* V₃Pd₂ [I4/mmm]: PET-MAD-S 1.6 (machine-learned potential) softest optical mode frequency at q = 0 (negative if unstable) 105.2 cm⁻¹